Relaxed structures from a DFT study of the gas-phase oxidative addition Rh(EtCp) + CH3CH2I → Rh(C2H5)(EtCp)I

They can include metastable forms and fragments. Learned potentials proposed many of the starting structures.

A free molecule (9 C, 14 H, 1 I and 1 Rh atoms, singlet), relaxed in ωB97X-D3(BJ):
25
pbc="F F F"
Rh -0.206 -0.076 -0.912
C 0.344 -2.027 -0.981
H 1.42 -2.219 -0.916
H -0.248 -2.661 -0.31
C -0.206 -1.836 -2.349
H -0.497 -0.692 -2.562
H -1.145 -2.362 -2.565
H 0.529 -1.946 -3.159
C 1.745 0.225 2.223
H 2.627 0.535 2.803
H 2.086 -0.401 1.384
H 1.113 -0.389 2.884
C 0.995 1.445 1.695
H 1.669 2.056 1.075
H 0.664 2.085 2.533
C -0.215 1.106 0.872
C -1.11 0.006 1.061
H -0.986 -0.798 1.784
C -2.138 0.096 0.077
H -2.968 -0.599 -0.049
C -1.953 1.335 -0.651
H -2.581 1.694 -1.465
C -0.788 1.948 -0.175
H -0.332 2.862 -0.554
I 2.18 0.613 -1.745

The reactants' complex (9 C, 14 H, 1 I and 1 Rh atoms, triplet), relaxed in ωB97X-D3(BJ):
25
pbc="F F F"
Rh 0.465 0.271 1.849
C -2.262 0.25 -0.858
H -2.908 1.07 -0.509
H -2.768 -0.228 -1.712
H -2.193 -0.479 -0.034
C -0.877 0.764 -1.251
H -0.286 -0.05 -1.703
H -0.985 1.527 -2.044
C -0.093 1.35 -0.107
C -0.619 2.071 1.009
H -1.671 2.28 1.199
C 0.477 2.498 1.826
H 0.403 3.098 2.733
C 1.687 2.051 1.21
H 2.698 2.242 1.568
C 1.333 1.342 0.022
H 2.031 0.903 -0.691
C 1.375 -2.5 -0.771
H 2.179 -3.11 -0.334
H 1.632 -1.439 -0.632
H 1.326 -2.712 -1.852
C 0.036 -2.808 -0.132
H -0.22 -3.875 -0.159
H -0.785 -2.227 -0.567
I 0.024 -2.29 1.939
